Computed values

Li2PdF4 (lithium palladium fluoride) [No. 14] by r2SCAN+rVV10 => density 4.38 g/cm³, energy above competing phases 32 meV/atom, cohesive energy 4.01 eV/atom
intermetallic GdLu2Cd3 [No. 123] by r²SCAN => density 9.35 g/cm³, energy above competing phases 2 meV/atom, cohesive energy 2.98 eV/atom, states at Fermi level 0.71 per eV per atom
TiVN2 (titanium vanadium nitride) [No. 166], no spin by r²SCAN => density 5.83 g/cm³, cohesive energy 6.29 eV/atom, states at Fermi level 0.539 per eV per atom
rock-salt CeP by r2SCAN+rVV10 => density 5.55 g/cm³, energy above competing phases -272 meV/atom, cohesive energy 5.68 eV/atom, states at Fermi level 1.22 per eV per atom; vs measured: density 5.56 g/cm³ (X-ray)
intermetallic ThPa9 [No. 129] by GGA-PBEsol => density 15.91 g/cm³, states at Fermi level 2.45 per eV per atom
YNi2Ge2 (yttrium nickel germanide) [No. 139] by r²SCAN => density 7.34 g/cm³, energy above competing phases -54 meV/atom, cohesive energy 4.95 eV/atom, states at Fermi level 0.61 per eV per atom
ZnLiPS4 [No. 82] by r2SCAN+rVV10 => density 2.63 g/cm³, energy above competing phases -2 meV/atom, cohesive energy 3.52 eV/atom
CaLuPt2 [Pm-3m] by r²SCAN => density 12.37 g/cm³, energy above competing phases 7 meV/atom, cohesive energy 5.61 eV/atom, states at Fermi level 0.42 per eV per atom
Ir2GeTe [P3m1] by r²SCAN => density 11.41 g/cm³, energy above competing phases 535 meV/atom, cohesive energy 4.90 eV/atom, states at Fermi level 0.57 per eV per atom
intermetallic PrMgGa [No. 189] by r²SCAN => density 5.28 g/cm³, energy above competing phases -54 meV/atom, states at Fermi level 0.13 per eV per atom
intermetallic Cu3CdZnIn [No. 51] by r²SCAN => density 9.00 g/cm³, energy above competing phases 11 meV/atom, cohesive energy 2.82 eV/atom, states at Fermi level 0.23 per eV per atom
Cs7Li2P2O8 [No. 2] by GGA-PBE => density 2.71 g/cm³, cohesive energy 3.97 eV/atom, states at Fermi level 0.23 per eV per atom
intermetallic CaNi3Zn2 [No. 191] by r²SCAN => density 6.60 g/cm³, energy above competing phases -12 meV/atom, cohesive energy 3.42 eV/atom, states at Fermi level 0.53 per eV per atom
MgTeO4 [No. 65] by r2SCAN+rVV10 => density 5.43 g/cm³, energy above competing phases 23 meV/atom, cohesive energy 4.44 eV/atom
Cs3Rb4GdO5 (cesium rubidium gadolinium oxide) [No. 1] by r²SCAN => density 4.74 g/cm³, energy above competing phases 12 meV/atom, cohesive energy 3.41 eV/atom
perovskite ZnKF3 by r²SCAN => density 4.05 g/cm³, energy above competing phases -23 meV/atom, cohesive energy 3.83 eV/atom; vs measured: density 4.02 g/cm³ (perovskite)
CsPaF6 [Cmme] by r²SCAN => density 5.02 g/cm³, energy above competing phases -38 meV/atom, cohesive energy 5.44 eV/atom
GeCl4 [No. 14] by vdW-DF-cx => density 2.25 g/cm³, energy above competing phases -302 meV/atom
intermetallic ScCu3ZnIn [No. 160] by r²SCAN => density 7.73 g/cm³, energy above competing phases 45 meV/atom, cohesive energy 3.51 eV/atom, states at Fermi level 0.62 per eV per atom
VPt [P4/mmm] by GGA-PBE => density 14.31 g/cm³, energy above competing phases -55 meV/atom, cohesive energy 6.02 eV/atom, states at Fermi level 0.66 per eV per atom
CsSbSe2 [No. 14] by r2SCAN+rVV10 => density 4.87 g/cm³, energy above competing phases -19 meV/atom, cohesive energy 3.09 eV/atom; vs measured: density 4.92 g/cm³ (direct density measurement)
AlWReO8 (aluminum tungsten rhenium oxide) [No. 8] by r²SCAN => density 5.61 g/cm³, energy above competing phases 18 meV/atom, cohesive energy 6.07 eV/atom
Li2OsO5 (lithium osmium oxide) [No. 8] by r2SCAN+rVV10 => density 4.51 g/cm³, cohesive energy 4.68 eV/atom
intermetallic Na2Ti8Os5Rh4 [No. 139] by r2SCAN+rVV10 => density 9.94 g/cm³, energy above competing phases 43 meV/atom, cohesive energy 6.36 eV/atom, states at Fermi level 0.29 per eV per atom